- NaO7P2Sc (C2, no. 5): hybrid DFT (HSE06) formation enthalpy -2.8 eV atom⁻¹
- HfGa2-type Al2Ti, point defect Ni_Ti, 1 out of 8: DFT-PBEsol energy of substitution 0.9 eV